DFT results

hexagonal YSH (P63/mmc), biaxially strained by +2% in the (11-20) plane / PBEsol / strain energy per atom 7.579 meV/atom / average in-plane normal stress (+ tensile, − compressive) 4.016 GPa